First-principles data

At the HSE06 level, the (0001) CoNi2Al4 surface (No. 166) (19.4 Å slab) (remark: doubtful: it includes the strain energy of another functional's geometry) shows a surface energy γ of 1.76 J m⁻².
According to r2SCAN+SOC, the (11-20) surface of TiNbAlN (P-6m2) (4.5 Å film) has a surface energy γ of 2.27 J m⁻².